Calculated properties

compound  space group  method  formation enthalpy [eV/atom]
PdCuZnAl  F-43m  DFT (r2SCAN)  -0.47
BiAs3S6  P2_1/m, No. 11  r2SCAN+D3(BJ)  -0.25